We ran VASP (HSE06 single points, Freysoldt) on threefold-coordinated oxygen vacancy in HfO2 at Δμ(O) = −2 eV and found that its thermal ionization energy of the first trapped electron is 2.10 eV and its E_relax for the first trapped electron is 1.30 eV.
We ran r2SCAN on BaY2NiO5 in Immm and found that its net magnetization is 0.00 μB per atom.
We ran HSE (33% exact exchange) defect and phase energies with PBEsol corrections in mass action on GaSb, doped with 10^17.6 cm⁻³ Zn, grown at 500 °C with anion share 0.55 and found that its supersaturation of the dopant is -0.988 eV.
When PbTiF6 in R-3m is calculated with r2SCAN, the net magnetization is 0.00 μB per atom.